DFT results

Task: estimate the r²SCAN+SOC result for the (001) surface of Mg2La8In [C2/m] (15.2 Å film).
Answer: vacuum work function 2.99 eV

Task: estimate the r2SCAN meta-GGA result for neutral Ta on the Ni site in cubic Ni3 Ta1 [No. 223] (32 atoms/cell).
Answer: density of states within about 0.4 eV of the Fermi energy 0.650 states/eV per atom